compound	space group	system	functional	remark	result
reaction PtCl2(CO)2* → PtCl2(CO)* + CO* on Si-terminated PtSi(011) (axes b < a < c) precovered with 15.8 Si per nm²	-	supercell area of 1.58 nm²	rev-vdW-DF2	this method missed its lab check on clean surfaces' barriers; the search may have missed a lower arrangement of the layer; only an estimate, as no saddle converged	energy of the transition state relative to the gas-phase reactant -1.01 eV
wurtzite GaN	P6<sub>3</sub>mc	H–F complex (H<sub>i</sub>–F<sub>N</sub>), N↑ − N↓ equivalent to 0 μB at q = +3 and 1 μB at q = +2	DFT-r2SCAN	one charge is never the lowest (negative U); the pair isn't bound at some charges; such values missed their lab check	relaxation energy (charge +3, from the geometry of charge +2) 1.16 eV
Ti solute diffusion along the fcc-Al Σ7 (321)/[-111] symmetric tilt GB	-	-	RPBE	the same calculation in r2SCAN missed its lab check; metastable, as the host can rebuild around the defect	activation energy including any defect formation (along [-111]) 1.39 eV; activation energy including any defect formation (along [1-45]) 1.39 eV; activation energy in the easiest direction minus the bulk's -0.67 eV; activation energy in the easiest direction minus the bulk's, plus the segregation energy -0.66 eV
Ge(100)-(2×1), with one H on each dimer atom	-	Al atom (in C2H6Al; bonded to 2 C, and to Ge of the surface) of the adsorbed product of the step Ge-H* + AlMe3 → Ge-AlMe2* + CH4, coverage 0.78 per nm²	r²SCAN on r²SCAN+rVV10 geometries	the product may have lower forms	Bader charge of Al (ground state) 2.12 e; Bader charge of Al (with the core hole, counting its charge) 1.53 e; adsorbate's gain of Bader electrons with the core hole (which overstates the charge transfer) 1.06
Nb<sub>2</sub>N	P-31m	migration of the F interstitial, along the fastest diffusion direction, in the (001) plane	r²SCAN+rVV10 + harmonic transition-state theory on rescaled r²SCAN geometries and vibrations	not checked against measurements; the barrier for three-dimensional diffusion is at rougher settings; one hop wasn't confirmed by a DFT saddle, so a barrier may be higher	log10 of the diffusivity in m²/s (100 °C) -15.3; log10 of the diffusivity in m²/s (400 °C) -11.4; log10 of the diffusivity in m²/s (800 °C) -9.7; activation energy of diffusion (Arrhenius slope at 400 °C) 0.64 eV; log10 of the diffusion prefactor D0 in m²/s (400 °C) -6.7
vanadium on Ti's site in free-standing monolayer TiS3	-	-	rev-vdW-DF2	-	most stable charge with Fermi level in mid gap 0.00 e
gas-phase ligand exchange via proton transfer RhCl3 + HN(CH3)2 → Rh(N(CH3)2)Cl2 + HCl	-	-	ωB97M-V//ωB97X-D3(BJ)	this method missed its lab check on transition metals' reaction enthalpies; a ground state's spin is unsure	reaction enthalpy at 298 K -45.6 kJ/mol; Gibbs energy of reaction at 100 °C and 1 bar -44.6 kJ/mol; Gibbs energy of reaction at 200 °C and 1 bar -44.0 kJ/mol; Gibbs energy of reaction at 300 °C and 1 bar -43.6 kJ/mol; Gibbs energy of reaction at 400 °C and 1 bar -43.3 kJ/mol
4H-SiC	P63mc	Mg on Si's site next to O on C's site, 4H polytype, charge 0, on the Si site with 4 C at 1.88 to 1.89 Å and the C site with 4 Si at 1.88 to 1.90 Å, atom: Mg with 3 C at 2.06 to 2.07 Å and 1 O at 2.12 Å, part of the defect	DFT-r2SCAN	-	Bader charge of Mg (ground state) 1.58 e
Ru(acac)2(CO)2 adsorbed on Al-terminated RuAl(100) precovered with 22.3 Ru per nm²	-	1.61 nm² cell, acac: acetylacetonate	rev-vdW-DF2	this method missed its lab check on clean surfaces; the program warned about an electronic state; the search may have missed a lower arrangement of the layer	adsorption energy (negative if bound) -5.18 eV
the first intermediate in the aqueous cleavage of the Si-H bond of Si(OH)3-H by water (helped by NH3)	-	3 further explicit waters, etchant at 1 mol/L, associative path; at this point: adduct	ωB97M-V/SMD//B3LYP-D4	-	Si-H Wiberg bond order (bond to the leaving group) 0.74; intrinsic atomic orbital charge on the central Si 1.63 e; intrinsic atomic orbital charge on the leaving H -0.33 e
ZB InP	-	Nb atom occupying an In lattice site, N↑ − N↓ equivalent to 1 μB at q = +1 and 2 μB at q = 0	DD-r²SCAN	such values missed their lab check	relaxation energy (charge +1, from the geometry of charge 0) 0.14 eV; Huang Rhys factor (charge +1, from the geometry of charge 0) 5.8; effective phonon energy (charge +1, along the +1/0 configuration coordinate) 22 meV; relaxation energy (charge 0, from the geometry of charge +1) 0.14 eV; Huang Rhys factor (charge 0, from the geometry of charge +1) 5.7; effective phonon energy (charge 0, along the +1/0 configuration coordinate) 23 meV
CCHCHCCHC adsorbed on Mo/Si-terminated tetragonal MoSi2(110)	-	-	r²SCAN+rVV10//rev-vdW-DF2	the same calculation in rev-vdW-DF2 missed its lab check	formation energy (against CH4(g) and H2(g)) 7.13 eV
amorphous oxide with a metal composition of In:Ga:Zn = 3:1:2	-	O atom (neighbours Ga at 1.94 Å (which has 4 O), In at 2.22 Å (5 O), In at 2.22 Å (5 O), In at 2.30 Å (6 O); 1.67 Å from the defect) at an O vacancy (charge +2; the missing O was bonded to 2 In, 1 Ga and 1 Zn; nearest metals In at 2.0 Å, Ga at 2.1 Å, In at 2.6 Å, Zn at 2.8 Å and Zn at 3.2 Å), convolved with a 1 eV broadening function, energies calibrated on the observed peak of ZnO	r²SCAN with half a core hole	such values missed their lab check; a learned potential made the glass; includes a lasting rearrangement of the glass	onset of the O K-edge absorption (where the cross-section reaches 0.25 Mb) 531.90 eV; centroid of the O K-edge absorption (over 528 to 548 eV) 538.17 eV; peak energy of the O K-edge absorption (1st of 3 peaks) 534.4 eV; peak energy of the O K-edge absorption (2nd of 3 peaks) 537.0 eV; peak energy of the O K-edge absorption (3rd of 3 peaks) 539.4 eV
amorphous Ga-Zn oxide (Ga:Zn = 5:1)	-	Ga atom (bonded to 4 O; 3.74 Å from the defect) at an O vacancy holding one H (charge +1; as H on metal; the missing O was bonded to 3 Ga; nearest metals Ga at 1.8 Å, Ga at 2.1 Å, Ga at 2.9 Å, Ga at 3.1 Å and Ga at 3.7 Å)	LAK on r²SCAN geometries	such values missed their lab check; a learned potential made the glass; includes a lasting rearrangement of the glass	quadrupole coupling C_Q of ⁷¹Ga 8.0 MHz
Ti monomer on Mg(0001)	-	-	RPBE	the same calculation in r2SCAN+rVV10 missed its lab check on metal adatoms	adsorption energy from the free atom (negative if bound) -2.014 eV
reaction Cu(hfac)(vtms)(g) + 2 Al(CH3CH(CH2)CH3)3(g) → CuAl2(s) + vtms(g) + 19/8 CH3C(CH2)CH3(g) + 13/2 CH2CCH2(g) + 2 H2O(g) + 6 HF(g)	-	hfac: hexafluoroacetylacetonate, vtms: vinyltrimethylsilane, SiC5H12	optB88-vdW//rev-vdW-DF2	this method missed its lab check, putting depositions too far uphill	electronic reaction energy 12.82 eV; reaction free energy with each gas at 1 bar (200 °C) 0.26 eV; reaction free energy with each gas at 1 bar (300 °C) -2.10 eV; reaction free energy with each gas at 1 bar (400 °C) -4.45 eV
F-covered Si(110) with one adatom bound to each topmost Si	-	etch step (*Si)(*SiF)SiF2 + F(g) → (*Si)SiF3 + *SiF• (F• breaking the Si-Si chain bond; once the site has reacted with 1 F2), cell area 1.25 nm²	r²SCAN+rVV10	-	change in the cell's outward dipole (after the step, with any gaseous product gone, from the surface before the step) 0.04 e Å
shorted capacitor of wurtzite Al0.67Sc0.33N (0001) on Pt(111) and under Zr-ended ZrN(111)	-	8 cation planes thick, ordered alloy with zigzag chains of the rarer cation, fcc Pt and rock-salt ZrN strained to fit the film, abrupt single-domain model, polarized away from the top interface	LDA on r²SCAN+rVV10 geometries	not checked against measurements	out-of-plane electric field in the film (negative if it opposes the polarization) 6.4 MV/cm
clean amorphous Al<sub>2</sub>O<sub>3</sub> surface	-	C atom (bonded to O and 2 C) of intact adsorbed acetylacetone (enol), adsorbate coverage of 0.90 per nm²	r²SCAN ΔSCF on r²SCAN+rVV10 geometries	not checked against measurements; one small patch, and a learned potential made the glass; at best metastable, as a reacted form is lower	core-level C 1s binding-energy shift (relative to C bonded to O and 2 C in gaseous Hacac, 1.31, 1.38 and 1.49 Å from its heavy neighbours) -0.62 eV; initial-state part of the C 1s shift (relative to C bonded to O and 2 C in gaseous Hacac, 1.31, 1.38 and 1.49 Å from its heavy neighbours) 0.15 eV; final-state (screening) part of the C 1s shift (relative to C bonded to O and 2 C in gaseous Hacac, 1.31, 1.38 and 1.49 Å from its heavy neighbours) -0.77 eV
layered hexagonal (held flat) Zn0.67Mg0.33O with Y on 12.5% of the cation sites and compensating vacancies on 6.25% of the cation sites	-	stress-free, one quasi-random Zn23Mg16Y6O48 cell	r²SCAN+rVV10	not checked against measurements	lattice constant a 3.506 Å; lattice constant c 4.414 Å
antipolar orthorhombic (Pbca) ZrO2 with Be on 3.12% of the cation sites and compensating vacancies on 1.56% of the O sites	-	clamped to the polar phase's (001) plane at -2% biaxial strain, in its own lowest orientation, one quasi-random Zr31BeO63 cell	DFT-PBEsol	not checked against measurements	shortest edge of the pseudocubic cell 4.967 Å; middle edge of the pseudocubic cell 5.148 Å; longest edge of the pseudocubic cell 5.252 Å
single Cr adatom on clean MgO(100)	-	-	HSE06//r²SCAN+rVV10	the same calculation in r2SCAN+rVV10 missed its lab check on barriers	hopping diffusion barrier in the easiest direction 0.205 eV
transition state for inward diffusion of B at RhAl(110) with mixed Al/Rh termination	-	boron coverage 1.3 nm⁻², connecting the most favorable sites on the surface and at most 2.15 Å beneath it	rev-vdW-DF2	run without spin, though it may be magnetic	largest displacement of a host atom 0.57 Å; strain energy of the host lattice 1.35 eV
HfZrO<sub>4</sub>	Pc	H–Ta complex (H<sub>i</sub>–Ta<sub>Hf</sub>), chemically ordered alloy, most stable configuration at every charge state	DFT-HSE06	the supercell may bias an open shell's anisotropy; not checked against measurements	slope of the formation energy with tensile biaxial strain in the (001) plane (charge -1, Fermi level at the valence band top) 54 meV/%; slope of the formation energy with tensile strain under uniaxial stress along [100] (charge -1, Fermi level at the valence band top) 46 meV/%
N_O point defect close to the interface of amorphous HfO<sub>2</sub> on amorphous SiO<sub>2</sub>	-	0.7 Å deep in the a-HfO<sub>2</sub> layer measured from interface 1, bonded to 1 Hf and 1 Si	TASK	one site in one model; not converged with the cell's size; the same calculation in HSE06 missed its lab check	effective correlation energy U (charge +2) 1.22 eV; effective correlation energy U (charge +1) 0.63 eV
the reaction C2H2* + O* → CHC* + OH* on Ir(100)	-	-	rev-vdW-DF2	not checked against measurements	reaction energy (each species adsorbed separately) 0.18 eV
reaction NiCp(NO)* → Ni(NO)* + (Cp)* on Ni/Si-terminated NiSi(111) precovered with 5.2 Cl per nm²	-	supercell area of 1.16 nm²	harmonic transition-state theory on optB88-vdW//rev-vdW-DF2	the same calculation in rev-vdW-DF2 missed its lab check on clean surfaces' barriers; the saddle has no imaginary mode on a rigid slab; the surface itself rearranges; the layer rearranges into a higher form than its reference, and a lower one may exist; the search may have missed a lower arrangement of the layer; a lower path may have been missed; DFT didn't follow the whole path; may be too fast, as any rise to the separated fragments isn't counted	log10 of the reaction probability per collision from the gas (300 °C, if the layer doesn't block it) -7.2
GaAl<sub>3</sub>P<sub>4</sub>	P-43m	B interstitial, ordered phase of the alloy	G0W0 from r²SCAN + r²SCAN relaxation energies	a lower state may be missing; a charge may not be stable; not converged with the cell's size; not checked against measurements	transition level above valence band (+1/0) 1.94 eV; transition level above valence band (0/-1) 2.09 eV
reaction Co(acac)2(g) + 16/3 O3(g) → Co(s) + 10 CO2(g) + 7 H2(g)	-	acac: acetylacetonate	ωB97M-V with measured sublimation enthalpies	this method missed its lab check	reaction enthalpy at 298 K -41.97 eV
third transition state in the aqueous cleavage of the Si-N bond of Si(OSiH3)(NH2)2-NHSiH3 (a cluster model of silicon oxynitride) by HF with H3PO4	-	3 further explicit waters, etchant at 1 mol/L, its parts already together, associative path; at this point: Si-O forms	B3LYP-D4/C-PCM	-	Si-N distance (bond to the leaving group) 1.760 Å; magnitude of the imaginary frequency 78 cm-1; Si-O distance (forming bond) 2.816 Å; angle between the forming bond and the bond to the leaving group 85 degrees
clean (001)-oriented slab of monoclinic ZrO<sub>2</sub>	-	etch step *OH + *OH → *O + H2O(g) (H2O forming from OH and a neighbouring OH; once the site has reacted with 2 HBr), 1.07 nm² supercell	HSE06-D3(BJ)//r²SCAN+rVV10	not checked against measurements; the initial surface may have a lower form; the surface is metastable, as it has a lower form	reaction energy (to the separated products) 1.31 eV
bare (110)-oriented tantalum surface	-	Mo atom (bonded to 4 Ta of the surface) of reacted MoCl5 (split into Mo (on Ta) and 5 × Cl (on Ta)), adsorbate coverage of 0.81 per nm²	r²SCAN ΔSCF on r²SCAN+rVV10 geometries	not checked against measurements; other products may be lower; less sure for a transition metal in a compound	core-level Mo 3d5/2 binding-energy shift (relative to Mo bonded to 6 C in gaseous hexacarbonylmolybdenum, after adding the adsorbate-free surface's work function) -3.30 eV; initial-state part of the Mo 3d5/2 shift (relative to Mo bonded to 6 C in gaseous hexacarbonylmolybdenum, after adding the adsorbate-free surface's work function) -0.22 eV; final-state (screening) part of the Mo 3d5/2 shift (relative to Mo bonded to 6 C in gaseous hexacarbonylmolybdenum, after adding the adsorbate-free surface's work function) -3.08 eV